Calculated properties

rhombohedral Ba2SiZn (R3m, No. 160), keeping the Ba2AuSi lattice; r²SCAN (remark: doubtful); phonon-limited in-plane resistivity ρ_ab at 300 K 97.05 μΩ-cm; ρ_ph(300 K) along c 183.1 μΩ-cm; electron-phonon coupling constant λ 0.411; electronic mean free path ℓ at 300 K 5.622 nm
hexagonal NScSnZr (P-6m2, No. 187); r²SCAN; phonon-limited in-plane resistivity ρ_ab at 300 K 19.54 μΩ-cm; ρ_ph(300 K) along c 147.5 μΩ-cm; electron-phonon coupling constant λ 0.440; electronic mean free path ℓ at 300 K 7.488 nm
VRh3 (P63/mmc); r²SCAN; phonon-limited in-plane resistivity ρ_ab at 300 K 13.21 μΩ-cm; ρ_ph(300 K) along c 11.55 μΩ-cm; electron-phonon coupling constant λ 0.312; electronic mean free path ℓ at 300 K 8.945 nm
BaAgAl3 (I4mm); r²SCAN; phonon-limited in-plane resistivity ρ_ab at 300 K 21.12 μΩ-cm; ρ_ph(300 K) along c 33.46 μΩ-cm; electron-phonon coupling constant λ 0.504; electronic mean free path ℓ at 300 K 6.505 nm
tetragonal AgCuMg4 (P4/mmm, No. 123); PBEsol; phonon-limited in-plane resistivity ρ_ab at 300 K 4.582 μΩ-cm; ρ_ph(300 K) along c 5.173 μΩ-cm; electron-phonon coupling constant λ 0.227; electronic mean free path ℓ at 300 K 23.98 nm
tetragonal Hf4NiSi (I422, No. 97); r²SCAN; phonon-limited in-plane resistivity ρ_ab at 300 K 139.2 μΩ-cm; ρ_ph(300 K) along c 69.84 μΩ-cm; electron-phonon coupling constant λ 0.858; electronic mean free path ℓ at 300 K 1.720 nm
tetragonal HfIn3Zr2 (P4/mmm, No. 123); r²SCAN; phonon-limited in-plane resistivity ρ_ab at 300 K 11.72 μΩ-cm; ρ_ph(300 K) along c 33.03 μΩ-cm; electron-phonon coupling constant λ 0.322; electronic mean free path ℓ at 300 K 8.879 nm
Ba2Sr2Zn (P4/mmm); r²SCAN; phonon-limited in-plane resistivity ρ_ab at 300 K 109.5 μΩ-cm; ρ_ph(300 K) along c 91.21 μΩ-cm; electron-phonon coupling constant λ 0.424; electronic mean free path ℓ at 300 K 3.462 nm